Simulation summary

Calculations on PbSi<sub>3</sub> (P-3m1, no. 164) with DFT-r2SCAN yield a calculated band-gap energy of 0.0 eV.
Calculations on W2Ag (Fmmm) (-0.75% uniaxial strain along [100]) with EAM (force field) yield an atomic volume of 17 Å³/atom.
Calculations on ordered MgZr<sub>0.5</sub>Ti<sub>0.5</sub>O<sub>3</sub> (I4mm, no. 107) (under 5 GPa) with DFT (LDA) (remark: doubtful: it includes the strain energy of another functional's geometry) yield a ΔH relative to P4/mmm of -240.9 meV atom⁻¹.
Calculations on lanthanum yttrium oxide (P3m1, no. 156) with DFT-PBE yield a lowest q = 0 optical phonon frequency ν<sub>opt</sub> (minus sign if imaginary) of 112.7 cm⁻¹.